Calculated properties

Within PBEsol on HSE06 geometries, an O vacancy with added H (charge +1; at the SiO2/HfO2 interface nearest the channel's upper face; nearest its centre are H at 0.0 Å, Si at 1.5 Å and O at 2.5 Å) in a stack of La-doped HfO2/SiO2 on Si(001) (remark: atoms' shifts narrowly missed their lab check; one small model of the interface; includes a wider rearrangement of the stack; atoms move off their sites) is found to have an O 1s ΔBE due to the defect (initial state, single atom, r = 3.5 Å from the defect centre) of 0.12 eV, a defect-induced initial-state O 1s binding-energy shift for one atom 3.7 Å from the defect center (lower-valued of 2 site types at that distance) of -1.69 eV, a defect-induced O 1s XPS binding energy shift in the initial-state approximation for the one atom of the higher-valued of 2 types located 3.7 Å from the center of the defect of 0.23 eV and a Si 2p ΔBE due to the defect (initial state, single atom, r = 3.7 Å from the defect centre) of 0.25 eV. Within PBEsol on HSE06 geometries, a Ga vacancy with added H (charge -2; 3.0 Å into the amorphous InGaZnO4 from the interface; nearest its centre are H at 0.7 Å, O at 1.4 Å and O at 1.5 Å) in a stack of a-SiO2/a-InGaZnO4 stack (remark: atoms' shifts narrowly missed their lab check; one small model of the interface; includes a wider rearrangement of the stack) is found to have an O 1s ΔBE due to the defect (initial state, single atom, r = 2.8 Å from the defect centre) of -0.62 eV, a Ga 2p ΔBE due to the defect (initial state, single atom, r = 2.8 Å from the defect centre) of -0.51 eV, an O 1s ΔBE due to the defect (initial state, single atom, r = 2.9 Å from the defect centre) of -0.82 eV, a defect-induced initial-state In 3d binding-energy shift for one atom 3.2 Å from the defect center (lower-valued of 2 site types at that distance) of -0.61 eV, a defect-induced In 3d XPS binding energy shift in the initial-state approximation for the one atom of the higher-valued of 2 types located 3.2 Å from the center of the defect of -0.12 eV and a defect-induced initial-state O 1s binding-energy shift for one atom 3.2 Å from the defect center (lower-valued of 2 site types at that distance) of -0.36 eV. A Si vacancy (charge -1; spin moment 1 μB; 1.7 Å into the Si0.75Ge0.25 from the Si0.75Ge0.25/SiO2 interface at the channel's upper face; nearest its centre are O at 1.3 Å, Si at 2.1 Å and Ge at 2.2 Å) in a stack of HfO2/SiO2 on Si0.75Ge0.25(001) strained to Si was studied in PBEsol on HSE06 geometries (remark: atoms' shifts narrowly missed their lab check; one small model of the interface; the alloy is an ordered stand-in; atoms move off their sites), where its O 1s ΔBE due to the defect (initial state, single atom, r = 1.3 Å from the defect centre) equals -0.22 eV, its Si 2p ΔBE due to the defect (initial state, single atom, r = 2.1 Å from the defect centre) equals 0.41 eV, its Ge 2p ΔBE due to the defect (initial state, single atom, r = 2.2 Å from the defect centre) equals -0.65 eV, its defect-induced initial-state Si 2p binding-energy shift for one atom 2.3 Å from the defect center (lower-valued of 2 site types at that distance) equals -0.40 eV, its defect-induced Si 2p XPS binding energy shift in the initial-state approximation for the one atom of the higher-valued of 2 types located 2.3 Å from the center of the defect equals 0.24 eV and its average initial-state O 1s BE shift due to the defect for 2 atoms 3.3 Å from its center equals -0.27 eV. N on O's site with added H (charge 0; 6.8 Å into the amorphous InGaZn4O7 from the interface; nearest its centre are H at 1.4 Å, N at 1.4 Å and O at 1.6 Å) in a stack of a-Al2O3/a-InGaZn4O7 stack was studied in PBEsol on HSE06 geometries (remark: atoms' shifts narrowly missed their lab check; one small model of the interface; includes a wider rearrangement of the stack), where its O 1s ΔBE due to the defect (initial state, single atom, r = 2.9 Å from the defect centre) equals 0.30 eV, its In 3d ΔBE due to the defect (initial state, single atom, r = 2.9 Å from the defect centre) equals -0.34 eV, its In 3d ΔBE due to the defect (initial state, single atom, r = 3.1 Å from the defect centre) equals -0.18 eV, its Zn 2p ΔBE due to the defect (initial state, single atom, r = 3.3 Å from the defect centre) equals 0.10 eV, its O 1s ΔBE due to the defect (initial state, single atom, r = 3.5 Å from the defect centre) equals -0.09 eV and its In 3d ΔBE due to the defect (initial state, single atom, r = 3.5 Å from the defect centre) equals -0.18 eV.